Computed values

At the HSE06 on r²SCAN geometries level, an O atom (neighbours Ga at 1.82 Å (which has 4 O), Zn at 2.04 Å (3 O), In at 2.10 Å (5 O); 2.38 Å from the defect) at an O vacancy (charge +2; the missing O was bonded to 2 In, 1 Ga and 1 Zn; nearest metals Zn at 1.8 Å, Ga at 2.5 Å, In at 2.6 Å, In at 2.7 Å and Zn at 3.5 Å) in amorphous In-Ga-Zn-O (In:Ga:Zn = 4:2:3) (remark: such values missed their lab check; a learned potential made the glass; the structure isn't a minimum in HSE06) shows a quadrupole coupling C_Q of ¹⁷O of 4.68 MHz and a field-gradient asymmetry η of 0.16.

According to ωB97M-V//ωB97X-D3(BJ), gaseous SnCl2(OEt) (name: dichloro(ethoxo)tin) has a Sn 5s share of the extra electron's orbital in the relaxed anion of 31 %, a Cl 3p share of the extra electron's orbital in the relaxed anion of 30 %, a Sn 5p share of the extra electron's orbital in the relaxed anion of 26 %, a O 2p share of the extra electron's orbital in the relaxed anion of 7 % and a root-mean-square radius of the extra electron's orbital in the relaxed anion of 2.2 Å.